HSE06 gives ordered Mg0.75Hg0.25O in Cm, monoclinic a Raman scattering efficiency of the strongest peak above 50 cm⁻¹ (HSE06) of 77.6 10⁻⁹ per cm and steradian, a HSE06-calculated total Raman efficiency S_tot for shifts above 50 cm⁻¹ without LO lines of 378.1 10⁻⁹ per cm and steradian, an area of the most intense Raman band as a percentage of the total spectral area (HSE06) of 21 % and a HSE06 maximum zone-center phonon frequency without the non-analytical term correction of 569 cm-1.